Calculated properties

Calculations on gaseous MoH2(OC6H5)Cp with ωB97X-D3(BJ) yield a dipole moment of 1.85 D. Calculations on gaseous Ta(OH)3F2 with ωB97X-D3(BJ) yield a dipole moment of 1.90 D. Calculations on gaseous BCl2GeH2Cl with ωB97X-D3(BJ) yield a dipole moment of 1.81 D. With ωB97X-D3(BJ), we obtain for gaseous Ga(OOH)F2 a dipole moment of 2.15 D. With ωB97M-V without VV10//ωB97X-D3(BJ), we obtain for gaseous Zr(OMe)4(SMe2) (name: (dimethyl sulfide)tetramethoxozirconium) a dipole moment of 2.21 D. Calculations on gaseous ScF3 with ωB97X-D3(BJ) yield a dipole moment of 0.05 D. Calculations on gaseous Re(CH3N(CH3)NH)F5 with ωB97X-D3(BJ) yield a dipole moment of 8.50 D. With ωB97X-D3(BJ), we obtain for gaseous Mo((CH3)3CN)2(N(CH3)2)(CH3) a dipole moment of 1.49 D. With ωB97X-D3(BJ), we obtain for gaseous Hf(OSi(NH2)3)(MeCp)(CH3)2 a dipole moment of 2.86 D. With rev-vdW-DF2, we obtain for gaseous Ce(C13H32N3Si2)2(C6H16NSi) (C13H32N3Si2 has SMILES CC(C)N=C([N-]C(C)C)N([Si](C)(C)C)[Si](C)(C)C, C6H16NSi has SMILES CC(C)[N-][Si](C)(C)C) (from the crystal with space group P21/c, 4 formula units per primitive cell) a dipole moment of 2.25 D and an average cerium–nitrogen bond length of 2.494 angstrom. With ωB97X-D3(BJ), we obtain for gaseous VOCl2I a dipole moment of 0.87 D. Calculations on gaseous RhH(CH3O)(acac)(cod) (acac: acetylacetonate, cod: 1,5-cyclooctadiene) with ωB97X-D3(BJ) (remark: a species has a lower, rearranged form) yield a dipole moment of 4.06 D. Calculations on gaseous Ru(SiF2CH3)Cp(CO)2 with ωB97X-D3(BJ) yield a dipole moment of 3.57 D. Calculations on gaseous Cr(C6H6FN)(CO)3 (C6H6FN has SMILES Nc1ccc(F)cc1) (from the crystal with space group Pnma, 4 formula units per primitive cell) with rev-vdW-DF2 yield a dipole moment of 6.47 D and an average chromium–carbon bond length of 2.094 angstrom. With ωB97X-D3(BJ), we obtain for gaseous WO(NH2)F3 a dipole moment of 2.83 D. Calculations on gaseous MoH(CH2CHCH2)CpCl(CO) with ωB97X-D3(BJ) (remark: a species has a lower, rearranged form) yield a dipole moment of 5.14 D.